Computed values

We ran r2SCAN+rVV10 on a Si dangling bond (backed by three C) near the interface of SiO2 on 4H-SiC(11-20) (0.8 Å into the 4H-SiC from interface 1, total charge 0, reaction: Si• + H2 → Si-H + H) (remark: one path at one site in one model; the same calculation in HSE06 missed its lab check) and found that its energy of the initial state with respect to the neutral dangling bond plus free H₂ is -0.04 eV, its E_TS − E(DB⁰) − E(H₂, gas) is 0.62 eV and its reaction energy from isolated reactants to isolated products is 0.74 eV.
We ran RPBE on a two-Si-backed N dangling-bond trap near Si₃N₄ on polar-face GaN (3.3 Å into the amorphous Si3N4 from interface 2, the N face, (000-1), of GaN against Si3N4, total charge 0, reaction: N• + H2 → N-H + H) (remark: one path at one site in one model; the released atom ends up bonded, not free; not checked against measurements) and found that its energy of the initial state with respect to the neutral dangling bond plus free H₂ is 0.79 eV and its reaction energy from isolated reactants to isolated products is 0.62 eV.
We ran LC-ωPBE on a Si dangling bond (backed by three O) near the interface of SiO2 on Si(001) (model 2) (2.6 Å into the amorphous SiO2 from interface 1, total charge 0, reaction: Si• + H2 → Si-H + H) (remark: one path at one site in one model; the reactants have a lower arrangement; the same calculation in HSE06 missed its lab check) and found that its energy of the initial state with respect to the neutral dangling bond plus free H₂ is 0.27 eV.